Calculated properties

orthorhombic zinc silicon nitride, +2% biaxial strain in the (010) plane, other dimensions held by PBE -> computed direct gap E$_{g}$,dir 3.164 eV
Sr2SeSO6 (Pm, monoclinic) by PBE (remark: doubtful: it includes the strain energy of another functional's geometry) -> formation enthalpy -2.00 eV/atom
TiMo2Si6 (C222) by PW91 -> cell volume per atom 13.8 Å³ per atom
ordered In$_{0.25}$Ga$_{0.75}$Te (P3m1, No. 156) by PBEsol+D3(BJ) (remark: doubtful: it includes the strain energy of another functional's geometry) -> formation enthalpy -0.23 eV/atom
K$_{3}$MgNi$_{2}$F$_{9}$ (P4/mmm, No. 123) by PBE+U -> cell length a 4.063 Å, c-axis length 12.17 Å
BaMgAs (I4/mmm, No. 139) by PBEsol (remark: doubtful: it relaxed to a cell whose proportions differ from the given one's by over 8%) -> cell volume per atom 28.1 Å³ per atom
MoCrS$_{4}$ (P$\bar{6}$m2, No. 187), -1.2% biaxial strain in the (0001) plane by SevenNet-0+D3(BJ) (machine-learned potential) -> cell volume per atom 16.1 Å³ per atom
ordered AlSb$_{0.25}$P$_{0.75}$ (P$\bar{4}$3m, No. 215), -1% uniaxial strain along [001] by PBEsol -> computed direct gap E$_{g}$,dir 0.418 eV